{"formula": "cubic gallium monoarsenide", "case": "zinc-silicon pair (Zn_Ga–Si_Ga), charge 0, atom: As with 1 Si at 2.37 Å, 2 Ga at 2.47 Å and 1 Zn at 2.48 Å, 2.4 Å from the defect", "xc": "r2SCAN", "ground-state partial charge on arsenic from Bader analysis [e]": -0.76, "change in As Bader charge relative to the perfect crystal [e]": -0.09}
{"formula": "α-cristobalite SiO2(101) with 4.9 single silanols per nm²", "case": "reaction O-GaEt2* + O3 → O-GaEt(OOOEt)* (oxidant's insertion; following O-H* + GaEt3 → O-GaEt2* + C2H6; the grafted Ga is bonded to one O and one OH of the surface), 1.63 nm² cell", "xc": "r2SCAN+rVV10", "ΔZPE of reaction (separated reactants → product) [eV]": 0.14}
{"formula": "amorphous oxide of In and Zn in the atomic ratio 2:1", "case": "O atom (neighbours In at 2.10 Å (which has 5 O), In at 2.15 Å (3 O), In at 2.20 Å (6 O); 3.15 Å from the defect) at an O vacancy (charge 0; the missing O was bonded to 3 In; nearest metals In at 1.6 Å, In at 2.0 Å, In at 2.4 Å, Zn at 3.1 Å and In at 3.5 Å)", "xc": "r2SCAN with half a core hole", "remark": "such values missed their lab check; a learned potential made the glass", "shift in the O K-edge absorption threshold with respect to the same atom without the defect [eV]": -0.37, "defect-induced shift of the same atom's O K-edge absorption centroid [eV]": -0.42}
{"formula": "transition structure for formation of MoH(CH₂CHCH₂)₃ and CH₂CHCH₂SiH₂SiH₃ via gas-phase ligand exchange of Mo(CH₂CHCH₂)₄ with Si₂H₆", "case": "singlet path", "xc": "ωB97X-D3(BJ)", "forming Si–C bond length [Å]": 2.13, "forming-bond Si-C Mayer BO": 0.58}